Simulation summary

Q: What does r²SCAN give for an O atom (bonded to 1 In, 1 Ga and 1 Zn; 1.68 Å from the defect) at interstitial H (charge +1; as a hydroxyl; nearest metals In at 2.5 Å, In at 2.5 Å, Zn at 2.6 Å, In at 2.7 Å and In at 2.7 Å) in amorphous InGaZnO4 of low density (4.75 g/cm³) (remark: such values missed their lab check; a learned potential made the glass)?
A: The NQCC C_Q for ¹⁷O is 4.61 MHz and the EFG asymmetry parameter η is 0.24.

Task: estimate the HSE result for a vacant N site near the interface of Si3N4 on both polar faces of GaN (5.5 Å into the amorphous Si3N4 from interface 1, the Ga face, (0001), of GaN against Si3N4, at a site bonded to 3 Si) (remark: one site in one model; a metastable level; includes a wider rearrangement of the stack; the defect moves or rebonds away from this site; not converged with the cell's size; this method missed its lab check).
Answer: thermodynamic charge transition level ε(0/-1) referenced to the GaN valence band maximum 1.70 eV, thermodynamic transition level (0/-1), energy below the conduction band edge of GaN 1.51 eV, trap energy ET − EV for the 0/-1 transition, with respect to the a-Si3N4 valence band 1.33 eV and thermodynamic transition level (0/-1), energy below the conduction band minimum of amorphous Si3N4 3.11 eV

Task: estimate the ωB97M-V/C-PCM//B3LYP-D4 result for the Ga(OH)2(H2O)-NHGa(OH)2(H2O) + 2 HF reaction (aqueous, Ga-N cleavage, GaN cluster model) (3 further explicit waters, etchant at 1 mol/L, its parts already together, a path on which the metal first binds the new group) (remark: this method missed its lab check; no saddle was found, so a constrained structure stands in for it; includes the metal's uptake of water; the metal may hold too few waters; forms with a further bridge, which can be much lower, were left out).
Answer: Gibbs free energy of TS3 (Ga-N bond cleavage and H transfer) relative to the separated reactants at 25 °C -6.3 kJ/mol

Q: What does r2SCAN+rVV10 give for W_6 cluster on 1L-WSe2 (lowest heaped or upright form)?
A: The d_min(W-W) in the cluster is 2.40 Å, the nearest-neighbour distance to surface Se is 2.45 Å, the total Bader charge of the cluster is 1.20 e, the sum of the Hirshfeld spin moments of the cluster atoms is 0.0 Bohr magnetons and the energy to detach the cluster from the support with its shape held frozen (positive if bound) is 4.59 eV.

Q: What does HSE give for Fe on Hf's site in monoclinic HfO2 in P21/c (charge +2, spin 3, about C1 symmetry, nucleus: O with 1 Fe at 1.80 Å and 2 Hf at 2.16 to 2.18 Å, 1.8 Å from the atom with the most spin) (remark: a lower, rearranged state exists)?
A: The ¹⁷O isotropic hyperfine coupling constant is -5.16 MHz, the ¹⁷O anisotropic hfi parameter (A∥ − a)/2 is -3.51 MHz, the ¹⁷O quadrupole coupling constant is -5.10 MHz, the EFG asymmetry parameter η is 0.23, the net spin within the atom's Voronoi cell is 0.131 electrons and the l = 0 projected spin population in the atom's PAW sphere is 0.004 electrons.

Q: What does PBEsol + Boltzmann transport give for hcp Ru(0001) under a monolayer of hexagonal BN (101 Å² surface cell) (remark: the same calculation in r2SCAN missed its lab check)?
A: The degree of diffuse electron scattering, 1 - p (0 when purely specular) is 0.037 and the (ρ − ρ_bulk)·d per surface of a thick film is 0.27 μΩ cm nm.

Task: estimate the RPBE-D3//r2SCAN+rVV10 result for tricarbonyl(1,3-cyclohexadiene)ruthenium adsorbed on bare monoclinic WO3(001) (coverage 0.92 per nm², intact) (remark: not checked against measurements).
Answer: Ead (negative values indicate attraction to the surface) -0.68 eV

Q: What does a collision-limit estimate on r2SCAN-D4//PBE0-D3(BJ) with Lindemann falloff give for the gas-phase reaction AlH2(Me-amd) → AlH(Me-amd) + H (Me-amd: N,N'-dimethylacetamidinate) (remark: not checked against measurements)?
A: The log k upper limit (base 10, k in s⁻¹) at 300 °C and 100 Pa N2 is -14.7.

Q: What does LAK on r2SCAN geometries give for InP (F-43m) with Si on 6.25% of the In sites (1.2×10²¹ cm⁻³) (periodic array of neutral dopants, at the undoped r2SCAN+rVV10 lattice, no spin-orbit coupling) (remark: not checked against measurements; the mass is rough, as the band is strongly mixed)?
A: The band velocity at the Fermi surface normalized to the undoped band's (corrected for the dopant array's band folding) is 0.96.

Task: estimate the ωB97M-V/SMD//B3LYP-D4 with no outer waters result for the solution-phase exchange [SiF2(OH)3]⁻ + HF ⇄ [SiF3(OH)2]⁻ + H2O (solvent: water) (remark: not checked against measurements, and ωB97M-V/SMD's mean absolute error on binding constants is 8.1 log units).
Answer: log10(Keq) at T = 25 °C 7.9 and standard reaction Gibbs energy at 25 °C -45.0 kJ/mol

Task: estimate the r²SCAN result for an O atom (bonded to 2 In and 1 Ga; 2.25 Å from the defect) at an O vacancy holding two H (charge +2; as one H on metal and a hydroxyl; the missing O was bonded to 2 In, 1 Ga and 1 Zn; nearest metals Ga at 1.8 Å, In at 2.2 Å, Zn at 2.5 Å, In at 2.5 Å and In at 3.6 Å) in amorphous oxide with a metal composition of In:Ga:Zn = 2:3:1 (remark: such values missed their lab check; a learned potential made the glass).
Answer: NQCC C_Q for ¹⁷O 5.43 MHz and EFG asymmetry parameter η 0.15

Task: estimate the GGA-PBEsol result for As at the Al position (As_Al) in sapphire (alumina) (neutral).
Answer: on-site spring constant k_min of arsenic in the most compliant direction 16.3 eV/Å², intermediate principal on-site spring constant k_mid of arsenic 18.9 eV/Å² and on-site force constant of As along the stiffest direction 18.9 eV/Å²

Task: estimate the rev-vdW-DF2 result for the transition state for diffusion of C into the Nb(110) surface (1.6 C atoms/nm², between its most stable site up to 2.15 Å deep and that 2.15 to 4.3 Å deep).
Answer: height of C relative to the top atomic plane of the clean surface -2.80 Å, r(C–nearest Nb) 2.07 Å and net Bader charge of C -1.53 e

Task: estimate the rev-vdW-DF2//r2SCAN+rVV10 result for the reaction Hf(NMe2)4 → Hf(NMe2)3* + NMe2* (Hf(NMe2)4 = tetrakis(dimethylamido)hafnium) at a full inhibitor layer of ethanol (bound by EtOH → C2H5O* + ½ H2; 5.4 per nm²), less one molecule per cell, on clean Co(0001) (1.47 nm² cell) (remark: not checked against measurements; an unconfirmed saddle; the reference layer relaxed to a lower form).
Answer: ETS relative to the separated reactants 1.74 eV and ETS − EIS, with the adsorbed state as initial state (IS) 2.29 eV

Q: What does RPBE//rev-vdW-DF2 give for the elementary step MoO(OH)Br2* → MoO2Br2* + H* on Si-terminated MoSi2(10-11) (hexagonal phase) (remark: this method puts whole depositions too far uphill)?
A: The ΔrE for separately adsorbed species is -0.59 eV.

Task: estimate the r2SCAN+rVV10 result for 4H-SiC(0001), with one H on each top Si atom, after adsorbing 4.1 HCl per nm² (0.98 nm² cell) (remark: a rebuilt layer, which a real surface needn't reach; on the hexagonally stacked one of this polytype's two terraces).
Answer: Bader charge before modification (mean), lifted surface Si bonded to 2 added Cl 2.87 e, mean Bader charge after the modification, lifted surface Si bonded to 2 Cl of the added atoms 2.93 e, ⟨d(Si–C)⟩ before modification (unbroken back bonds, lifted surface Si bound to 2 added Cl) 1.879 Å and mean bond length after surface treatment for the retained back bonds to carbon of a lifted surface silicon atom binding 2 added Cl 1.851 Å

Task: estimate the r²SCAN result for interstitial hydrogen in amorphous indium gallium zinc oxide (In:Ga:Zn = 2:2:1) (charge +1, as a hydroxyl whose O is bonded to In at 2.02 Å, In at 2.18 Å, with the next O 1.72 Å from H) (remark: a learned potential made the glass; this method's wavenumbers just missed their lab check).
Answer: ν_O-H (harmonic) 3134 1/cm, bond length d(O-H) 0.995 Å and H Bader charge 0.63 e

Task: estimate the HSE06-D3//r2SCAN+rVV10 result for C2H2 adsorbed on Si(100)-(2×1), with one OH and one H on each dimer, and every OH on the same side of the row (coverage 0.85 per nm², intact) (remark: not checked against measurements; at best metastable, as a reacted form is lower in r2SCAN+rVV10).
Answer: Ead (negative values indicate attraction to the surface) -0.37 eV

Q: What does B2GP-PLYP-D3(BJ)//ωB97X-D3(BJ) give for the Zr(NH2)⁺ + NH2⁻ channel in the electron-impact ion-pair dissociation of gas-phase Zr(NH2)2 (remark: not checked against measurements; a ground state's spin is unsure)?
A: The thermochemical threshold Eth(0 K) is 9.63 eV.

Q: What does LAK on r2SCAN geometries give for a Zn atom (bonded to 4 O at 1.94 to 2.00 Å) in amorphous oxide with a metal composition of In:Ga:Zn = 5:1:6 (defect-free, quenched sample 1) (remark: such values missed their lab check; a learned potential made the glass; the sign means little, as η is near 1)?
A: The ⁶⁷Zn NMR quadrupolar coupling parameter C_Q is -17.7 MHz.

Task: estimate the detailed balance with unit sticking on rev-vdW-DF2 result for CH3I on Si-terminated TiSi(210) (b < c < a setting) (remark: this method missed its lab check on binding energies).
Answer: common logarithm of the desorption rate coefficient k_des in s⁻¹ at 200 °C 6.0, common logarithm of the desorption rate coefficient k_des in s⁻¹ at 300 °C 7.5 and common logarithm of the desorption rate coefficient k_des in s⁻¹ at 400 °C 8.6

Task: estimate the r2SCAN+rVV10 on rev-vdW-DF2 geometries result for an ordered monolayer of the sulfonic acid C12H26O3S (R-SO3H → RSO3* + H*, R = dodecyl, H* on a surface anion) on unmodified ZrO2(-111) in the monoclinic phase (remark: this kind of calculation missed its lab check).
Answer: packing density with the lower energy per molecule (2.25 vs. 4.51) 2.25 molecules/nm²

Task: estimate the optB88-vdW on rev-vdW-DF2 geometries result for an ordered monolayer of the thiol C12H10S (R-SH → RS* + ½ H2, R = biphenyl-4-yl) on clean Pt(111) (5 molecules per nm², 2 per cell) (remark: this kind of calculation missed its lab check; such changes were mostly too negative; noisy by about 0.05 eV).
Answer: work function shift ΔΦ on coating -2.55 eV

Q: What does r2SCAN+rVV10 give for a free-standing (100) film of 5 cation layers cut from α-PbO2-type (Pbcn) GeO2 (indexed on a 4.3 × 5.3 × 4.8 Å cell, bare) (remark: not checked against measurements)?
A: The layer-resolved ECoN averaged over both slab faces, cation layer 1 from the surface is 4.8, the layer-resolved ECoN averaged over both slab faces, cation layer 2 from the surface is 5.9 and the layer-resolved ECoN averaged over both slab faces, cation layer 3 from the surface is 6.0.

Task: estimate the one-shot HSE06 on r2SCAN+rVV10 orbitals and geometries result for a free-standing (010) slab of polar orthorhombic (Pca21) Hf0.5Zr0.5O2 with 6 cation layers (polar axis c, Hf and Zr in alternate planes, with 1 × (O replaced by 2 F) on each face per 27 Å² cell) (remark: not checked against measurements; the k-mesh can miss a band edge).
Answer: ionization energy averaged over both surfaces 9.71 eV, χ (mean of both faces) 3.87 eV and computed energy gap (counting any surface states) 5.85 eV

Q: What does RPBE give for Pb-doped Σ7 (321)[-111] symmetric tilt grain boundary in fcc Au (one solute atom per 0.95 nm²) (remark: only its sign in r2SCAN was checked against measurements)?
A: The Rice-Wang strengthening energy per solute atom (positive = strengthening, negative = embrittling), solute left at its as-cleaved site is -0.49 eV.

Q: What does DD-r2SCAN + one-dimensional multiphonon theory with HSE06 coupling give for Nb at the Si position (Nb_Si) in α-quartz silica (net spin 1 μB at charge 0 and 2 μB at charge -1) (remark: other routes probably dominate; such values missed their lab check badly, and real capture can be far faster)?
A: The direct multiphonon electron capture cross-section at 300 K, charge state 0 is 1.2e-20 cm².

Task: estimate the DD-RSH-CAM result for O at the N position (O_N) in hexagonal boron nitride (remark: a charge may not be stable; this method missed its lab check).
Answer: (+/0) donor level above the valence band 5.53 eV, (+/0) donor level below the conduction band 1.20 eV, (0/-) acceptor level above the valence band 5.65 eV and (0/-) acceptor level below the conduction band 1.08 eV
When BN (hexagonal, P63/mmc) is measured, the defect level below the conduction band is 0.56 eV (for O, donor, O on N site, temperature-dependent resistivity).

Task: estimate the B2GP-PLYP-D3(BJ)//ωB97X-D3(BJ) result for the gas-phase dissociative electron attachment e⁻ + Bi(NMe2)2 → Bi(NMe2)⁻ + NMe2 (remark: not checked against measurements).
Answer: thermochemical threshold Eth(0 K) 0.45 eV

Q: What does B2GP-PLYP-D3(BJ)//ωB97X-D3(BJ) give for the gas-phase dissociative electron attachment e⁻ + IrCp(CO)(PH3) → Ir(CO)(PH3)⁻ + Cp (remark: not checked against measurements)?
A: The thermochemical threshold Eth(0 K) is 2.69 eV.

Task: estimate the PBEsol + defect scattering theory result for a substitutional Ti dopant (Ti_Al) in aluminum in Fm-3m.
Answer: residual resistivity per atomic percent in the dilute limit 5.62 μΩ cm per at.%

Task: estimate the rev-vdW-DF2//r2SCAN+rVV10 result for the reaction Ru(dmbd)(CO)3 → Ru(dmbd)(CO)2* + CO* (Ru(dmbd)(CO)3 = tricarbonyl(2,3-dimethylbutadiene)ruthenium) at a full inhibitor layer of butanal (bound by butanal → C4H7O* + ½ H2; 5.6 per nm²) on bare TiN(100) (1.78 nm² cell) (remark: not checked against measurements; a higher saddle may lie on the way; from a constrained structure, not a true saddle; the inhibitors move aside, over an unknown barrier; the true top may be higher).
Answer: ETS relative to the separated reactants 2.76 eV, ETS − EIS, with the adsorbed state as initial state (IS) 3.33 eV and shift of the transition-state energy by the inhibitor, inhibited less uninhibited surface, each at its best site 3.32 eV